First-principles data

Compound	Space group	Case	Functional	Surface energy [J/m2]
Ba1 P1 Pb1(001)	P4/nmm, No. 129	-	r2SCAN	0.36
double perovskite Ba2YSbO6(111)	-	-	r2SCAN	1.68
MoAl12	Im-3	(110) surface	r2SCAN	1.18
As2 Ge1 Pb1 Pd4(101)	Imm2, No. 44	another cut	r2SCAN+rVV10	1.02
Hg1 Pd3 Te2(0001)	P-3m1, No. 164	-	r2SCAN+rVV10	0.37
Ni1 P1 Si3(0001)	P-3m1, No. 164	no spin	r2SCAN	0.05
Ga1 P1 Pt5(001)	P4/mmm, No. 123	-	r2SCAN+rVV10	1.76
Heusler LuCu2In	Fm-3m	(110) surface	r2SCAN	1.40